Simulation summary

Crystal & Symmetry & Functional & Result \\
\hline
KTl2AgF8 & Pmmm & DFT (r2SCAN) & average volume of potassium atoms by Bader partitioning 17.3 Å^3; average volume of thallium atoms by Bader partitioning 14.5 Å^3; average volume of silver atoms by Bader partitioning 19.9 Å^3; average volume of fluorine atoms by Bader partitioning 13.2 Å^3 \\
γ-N & - & r2SCAN+rVV10 & average volume of nitrogen atoms by Bader partitioning 19.1 Å^3 \\
Cl$_{3}$LiSn & #161 & r2SCAN+rVV10 & average volume of lithium atoms by Bader partitioning 3.5 Å^3; average volume of tin atoms by Bader partitioning 26.0 Å^3; average volume of chlorine atoms by Bader partitioning 30.6 Å^3 \\
N$_{2}$Se$_{3}$Tb$_{4}$ & #12 & DFT (r2SCAN) & average volume of terbium atoms by Bader partitioning 16.8 Å^3; average volume of nitrogen atoms by Bader partitioning 18.4 Å^3; average volume of selenium atoms by Bader partitioning 34.7 Å^3 \\
TeTi$_{5}$ & #65 & DFT (r2SCAN) & average volume of titanium atoms by Bader partitioning 15.4 Å^3; average volume of tellurium atoms by Bader partitioning 29.3 Å^3 \\
Cl$_{12}$NpTl$_{6}$ & #2 & r2SCAN+U & average volume of thallium atoms by Bader partitioning 31.2 Å^3; average volume of neptunium atoms by Bader partitioning 18.5 Å^3; average volume of chlorine atoms by Bader partitioning 33.7 Å^3 \\
BHf & #63 & DFT (r2SCAN) & average volume of hafnium atoms by Bader partitioning 13.8 Å^3; average volume of boron atoms by Bader partitioning 12.0 Å^3 \\
ordered Ba$_{0.75}$Sr$_{0.25}$MoO$_{4}$ & #1 & DFT (r2SCAN) & average volume of barium atoms by Bader partitioning 23.6 Å^3; average volume of strontium atoms by Bader partitioning 17.2 Å^3; average volume of molybdenum atoms by Bader partitioning 10.4 Å^3; average volume of oxygen atoms by Bader partitioning 16.2 Å^3 \\
Ti2NbGa3 & Cmmm & DFT (r2SCAN) & average volume of titanium atoms by Bader partitioning 11.5 Å^3; average volume of niobium atoms by Bader partitioning 16.9 Å^3; average volume of gallium atoms by Bader partitioning 18.1 Å^3 \\
B$_{6}$Ga$_{4}$O$_{15}$ & #146 & DFT (r2SCAN) & average volume of gallium atoms by Bader partitioning 6.8 Å^3; average volume of boron atoms by Bader partitioning 1.5 Å^3; average volume of oxygen atoms by Bader partitioning 14.6 Å^3 \\
ClO$_{4}$Tl & #62 & DFT (r2SCAN) & average volume of thallium atoms by Bader partitioning 29.2 Å^3; average volume of chlorine atoms by Bader partitioning 5.4 Å^3; average volume of oxygen atoms by Bader partitioning 16.2 Å^3 \\
Ca2AgSb & P4/mmm & r2SCAN+rVV10 & average volume of calcium atoms by Bader partitioning 14.8 Å^3; average volume of silver atoms by Bader partitioning 33.0 Å^3; average volume of antimony atoms by Bader partitioning 41.8 Å^3 \\
Hf4CN3 & R-3m & DFT (r2SCAN) & average volume of hafnium atoms by Bader partitioning 11.1 Å^3; average volume of carbon atoms by Bader partitioning 13.3 Å^3; average volume of nitrogen atoms by Bader partitioning 12.3 Å^3 \\
Rh$_{5}$Sn$_{2}$Y & #71 & DFT (r2SCAN) & average volume of yttrium atoms by Bader partitioning 14.5 Å^3; average volume of rhodium atoms by Bader partitioning 18.8 Å^3; average volume of tin atoms by Bader partitioning 18.1 Å^3 \\
Br$_{4}$IRb & #15 & r2SCAN+rVV10 & average volume of rubidium atoms by Bader partitioning 29.7 Å^3; average volume of iodine atoms by Bader partitioning 30.6 Å^3; average volume of bromine atoms by Bader partitioning 38.0 Å^3 \\
AlCa$_{4}$Mn$_{3}$O$_{10}$ & #6 & r2SCAN+U & average volume of calcium atoms by Bader partitioning 11.8 Å^3; average volume of manganese atoms by Bader partitioning 8.9 Å^3; average volume of aluminum atoms by Bader partitioning 3.5 Å^3; average volume of oxygen atoms by Bader partitioning 13.9 Å^3 \\
BiLa$_{4}$Te$_{3}$ & #166 & r2SCAN+rVV10 & average volume of lanthanum atoms by Bader partitioning 24.9 Å^3; average volume of bismuth atoms by Bader partitioning 45.8 Å^3; average volume of tellurium atoms by Bader partitioning 43.2 Å^3 \\
Ba2Mg3In & R-3m & DFT (r2SCAN) & average volume of barium atoms by Bader partitioning 32.4 Å^3; average volume of magnesium atoms by Bader partitioning 27.2 Å^3; average volume of indium atoms by Bader partitioning 50.0 Å^3 \\
Au2PdSn & P4/mmm & DFT (r2SCAN) & average volume of gold atoms by Bader partitioning 18.9 Å^3; average volume of palladium atoms by Bader partitioning 16.7 Å^3; average volume of tin atoms by Bader partitioning 16.7 Å^3 \\
ordered Sc$_{3}$PSe$_{0.5}$S$_{1.5}$ & #12 & DFT (r2SCAN) & average volume of scandium atoms by Bader partitioning 10.8 Å^3; average volume of phosphorus atoms by Bader partitioning 26.8 Å^3; average volume of selenium atoms by Bader partitioning 27.8 Å^3; average volume of sulfur atoms by Bader partitioning 25.5 Å^3 \\
AlLa$_{2}$Pt$_{4}$Si$_{3}$ & #115 & DFT (r2SCAN) & average volume of lanthanum atoms by Bader partitioning 20.1 Å^3; average volume of platinum atoms by Bader partitioning 24.7 Å^3; average volume of aluminum atoms by Bader partitioning 6.8 Å^3; average volume of silicon atoms by Bader partitioning 13.1 Å^3 \\
Sb$_{2}$Sc$_{7}$Te$_{2}$ & #44 & DFT (r2SCAN) & average volume of scandium atoms by Bader partitioning 15.1 Å^3; average volume of antimony atoms by Bader partitioning 39.8 Å^3; average volume of tellurium atoms by Bader partitioning 38.6 Å^3 \\
AsSe$_{3}$Te$_{4}$Y$_{8}$ & #166 & r2SCAN+rVV10 & average volume of yttrium atoms by Bader partitioning 16.6 Å^3; average volume of arsenic atoms by Bader partitioning 33.5 Å^3; average volume of tellurium atoms by Bader partitioning 40.0 Å^3; average volume of selenium atoms by Bader partitioning 31.9 Å^3 \\
Ni7ZnP2 & I4/mmm & DFT (r2SCAN) & average volume of nickel atoms by Bader partitioning 11.1 Å^3; average volume of zinc atoms by Bader partitioning 10.9 Å^3; average volume of phosphorus atoms by Bader partitioning 12.7 Å^3 \\
Ge$_{4}$MnRh$_{3}$Sr$_{2}$ & #115 & DFT (r2SCAN) & average volume of strontium atoms by Bader partitioning 17.6 Å^3; average volume of manganese atoms by Bader partitioning 14.4 Å^3; average volume of rhodium atoms by Bader partitioning 21.7 Å^3; average volume of germanium atoms by Bader partitioning 19.1 Å^3 \\
HgO$_{2}$Rb$_{2}$ & #139 & DFT (r2SCAN) & average volume of rubidium atoms by Bader partitioning 26.8 Å^3; average volume of mercury atoms by Bader partitioning 32.3 Å^3; average volume of oxygen atoms by Bader partitioning 18.0 Å^3 \\
Al$_{4}$CoY & #63 & DFT (r2SCAN) & average volume of yttrium atoms by Bader partitioning 15.7 Å^3; average volume of cobalt atoms by Bader partitioning 28.6 Å^3; average volume of aluminum atoms by Bader partitioning 14.4 Å^3 \\
Mn$_{3}$NRh antiperovskite & - & DFT (r2SCAN) & average volume of manganese atoms by Bader partitioning 10.4 Å^3; average volume of rhodium atoms by Bader partitioning 20.2 Å^3; average volume of nitrogen atoms by Bader partitioning 9.2 Å^3 \\
GaH$_{5}$Li$_{2}$ & #141 & DFT (r2SCAN) & average volume of lithium atoms by Bader partitioning 3.7 Å^3; average volume of gallium atoms by Bader partitioning 15.7 Å^3; average volume of hydrogen atoms by Bader partitioning 12.0 Å^3 \\
NiAl5 & I4/mcm & DFT (r2SCAN) & average volume of nickel atoms by Bader partitioning 27.6 Å^3; average volume of aluminum atoms by Bader partitioning 13.1 Å^3 \\
Ir$_{3}$Nb$_{2}$Ti & #65 & DFT (r2SCAN) & average volume of titanium atoms by Bader partitioning 8.8 Å^3; average volume of niobium atoms by Bader partitioning 12.8 Å^3; average volume of iridium atoms by Bader partitioning 19.7 Å^3 \\
Fe$_{5}$TaV$_{4}$ & #123 & DFT (r2SCAN) & average volume of tantalum atoms by Bader partitioning 15.1 Å^3; average volume of vanadium atoms by Bader partitioning 10.7 Å^3; average volume of iron atoms by Bader partitioning 14.5 Å^3 \\